DFT-PBE gives SrHg (Pm-3m) a K<sub>0</sub> of 28 GPa.